First-principles data

TM run on Co2 Ga3 Hf1 Ni2 (P-4m2) (remark: doubtful: the cell and its end members may not have kept one structure) finished: energy of mixing from HfCo4Ga3 and HfNi4Ga3 in the P4/mmm structure = 23.77 meV/atom